Q: What does r²SCAN+rVV10 give for the etch step (*O)3GeF + H2O(g) → (*O)2GeF(OH) + *OH (H2O breaking the Ge-O back bond; Ge in place of the reacting Si atom) on (101)-oriented α-cristobalite SiO2 with 4.9 single surface silanol groups per square nanometer (1.63 nm² cell)?
A: The zero-point energy correction to the barrier relative to the adsorbed reactant is -0.09 eV, the ΔZPE (separated reactants → TS) is 0.01 eV, the change in zero-point energy upon adsorption, before reaction is 0.1 eV and the ΔZPE_rxn (separated reactants → product) is 0.10 eV.

Task: estimate the r²SCAN+rVV10 result for the etch step H2O2(g) → H2O (near the surface, with no covalent bond to it) + O (on its neighbour Si and the site's own Si), with the surface's Si-Si (the named bond) parted (the first reaction of H2O2 near the Si-Si back bond of (*Si)2Si(OH)2; once the site has reacted with 1 H2O) on Si(100) 2×1 with both atoms of every dimer bearing one H (1.18 nm² cell).
Answer: ZPE correction to the activation energy from the adsorbed state -0.05 eV, ΔZPE of the transition state relative to the separated reactants 0.04 eV, ZPVE correction to the adsorption energy before reaction 0.09 eV and ΔE_ZPE for the reaction, from isolated reactants to product 0.07 eV